First-principles data

hybrid DFT (HSE06) gives Mg2SnSiN4 [Pm] (remark: doubtful: it includes the strain energy of another functional's geometry) an energy of mixing from MgSnN2 and MgSiN2 in the R3m structure of 21.90 meV/atom.